rhombohedral LaAlO3 [R-3c] by MACE-MPA-0 (machine-learned potential) => formation energy from the elements -3.5 eV/atom; vs observed: formation enthalpy = -1801.6 kJ/mol (perovskite, 298 K)
NiPt2I9 [P321] by DFT (PBEsol) => formation energy from the elements -0.2 eV/atom
NbSn2Te3SSe2 [#8] by r2SCAN+D3(BJ) => formation energy from the elements -0.4 eV/atom
ordered Pb2SnMgTe1.5S2.5 [#1] by PET-OMAD-S (machine-learned potential) => formation energy from the elements -0.6 eV/atom